Computed values

When an iron-for-titanium substitution in anatase TiO$_2$ (charge 0, spin 2, about D2d symmetry, nucleus: Ti with 6 O at 1.89 to 2.01 Å, 3.78 Å from the atom with the most spin, mean of 4 alike) is calculated with DD-PBE0 on HSE06 geometries (remark: not checked against measurements; the sign means little, as η is near 1), the ⁴⁷Ti QCC is -6.70 MHz.